Computed values

| Crystal | Symmetry | Functional | Theoretical offset of the absorption onset above the band gap [eV] | Direct optical absorption onset E<sub>onset</sub> at 10 μm⁻¹ [eV] | Direct absorption coefficient at 589 nm [per μm] | Ideal solar cell efficiency for a 0.5 μm thick absorber with direct absorption only [%] |
|---|---|---|---|---|---|---|
| Pb<sub>2</sub>Sn<sub>3</sub>S<sub>8</sub> | #12 | r2SCAN+rVV10 shifted to the HSE06 gap | 0.74 | 2.65 | 6.2 | 13.3 |